First-principles data

Crystal; Space group; Functional; Result
Mg2Si3GeO10; P-1; MACE-MPA-0 (machine-learned potential); "Voigt–Reuss–Hill shear modulus 91.53 GPa; Young's modulus (Voigt–Reuss–Hill average) 230.9 GPa; ν_H 0.261; speed of sound (longitudinal, polycrystalline) 8.771 km s⁻¹; polycrystalline transverse sound velocity 4.987 km s⁻¹; Debye temperature (elastic) 758.4 K"
Sr2Ca2Mg2P2BiSb; #8; rMS-RPBEl; atomic volume 30.1 Å3/atom